Calculated properties

| crystal | space group | system | theory | remark | energy of the effective phonon mode at charge -1, 1D configuration coordinate for the -1/-2 transition [meV] | Franck–Condon relaxation energy in charge state -2 after a vertical transition from charge state -1 [eV] | HR factor, q = -2, starting at the q = -1 geometry | energy of the effective phonon mode at charge -2, 1D configuration coordinate for the -1/-2 transition [meV] | emission bandwidth at 0 K for electron capture by a center of charge -1 [eV] |
|---|---|---|---|---|---|---|---|---|---|
| monoclinic HfO2 | P21/c, #14 | Mg on the Hf site (Mg(Hf)), M_tot = 1 μ_B at q = -1, M_tot = 0 μ_B at q = -2 | HSE06 | one charge is never the lowest (negative U); such values missed their lab check | 29 | 1.40 | 38 | 33 | 0.56 |